Q: What does r²SCAN give for Y₂ScAg (Imm2)?
A: The mean Bader charge (Ag) is -2.18 e.